monoclinic AlNbO4, at 600 K by DFT-r2SCAN → third- to second-order force ratio F_3/F_2 in percent at classical thermal displacements 17, Γ_4ph as a percentage of Γ_total for heat-carrying phonons 7, coherence contribution to lattice thermal conductivity in percent 9
ordered HgTe0.25Se0.75 [#31] by r2SCAN+rVV10 (remark: has imaginary modes; without LO-TO splitting) → highest-frequency Γ mode without LO–TO splitting 177 cm^-1
BaCdS2 [#62] by r2SCAN and r2SCAN+rVV10 → largest ω_LO among the polar modes 319 cm^-1
SbPS [#1] by r2SCAN+rVV10 and r2SCAN (remark: signs depend on the cell's orientation) → piezoelectric tensor component e11 -0.47 C/m², piezoelectric tensor component e12 0.06 C/m², piezoelectric tensor component e13 -0.03 C/m², piezoelectric tensor component e14 0.01 C/m², piezoelectric tensor component e15 0.08 C/m², piezoelectric tensor component e16 -0.09 C/m²
Sr3O(CO4) [I4/mcm], electrons by r2SCAN+SOC → thermopower S with 1e+18 carriers/cm³ at room temperature -738 μV/K, thermopower S with 1e+19 carriers/cm³ at room temperature -539 μV/K, thermopower S with 1e+20 carriers/cm³ at room temperature -341 μV/K, thermopower S with 1e+21 carriers/cm³ at room temperature -143 μV/K
LaAuSn [#216] by DFT-r2SCAN → high-frequency dielectric constant ε_∞ 25.7, ionic dielectric constant ε_ion 0.47, real part of the refractive index 5.07, Δn 0.000, sub-bandgap reflectance 0.449, high-frequency polarizability α_∞ 18.0 Å³ per formula unit
Sr2Mg2P3 [#12], hole carriers by r2SCAN+SOC (remark: The undoped crystal's own electrons and holes change the coefficient by 10 μV/K or more up to 10¹⁹ per cm³ at 900 K, and the second set's often at heavier doping and lower temperature too. Those values hang on the gap, and on giving electrons and holes the same relaxation time. r2SCAN usually makes a gap too narrow. HSE06 gives these bands a gap of 1.10 eV) → (S²σ/τ)_max at room temperature 7.2 ×10¹⁰ W/(m K² s), (S²σ/τ)_max at T = 600 K 14 ×10¹⁰ W/(m K² s), (S²σ/τ)_max at T = 900 K 18 ×10¹⁰ W/(m K² s)
BaLaCuTe2Se [#63] by r2SCAN and r2SCAN+rVV10 → largest ω_LO among the polar modes 205 cm^-1